Simulation summary

1. C7H9ClN4O4S (P-1, triclinic): r2SCAN+rVV10 electrons per atom (filled shells, C 2p) 2.6, band centre from the valence band top (filled shells, C 2p) -5.52 eV, electrons per atom (filled shells, H 1s) 0.6, band centre from the valence band top (filled shells, H 1s) -7.04 eV, electrons per atom (filled shells, O 2p) 4.7, band centre from the valence band top (filled shells, O 2p) -3.68 eV
2. TaCoBaO5 (C2/c, monoclinic): r2SCAN+U electrons per atom (filled shells, Ba 5p) 5.9, band centre from the valence band top (filled shells, Ba 5p) -10.34 eV, electrons per atom (filled shells, Co 3d) 6.8, band centre from the valence band top (filled shells, Co 3d) -4.49 eV, electrons per atom (filled shells, Ta 5d) 2.3, band centre from the valence band top (filled shells, Ta 5d) -3.81 eV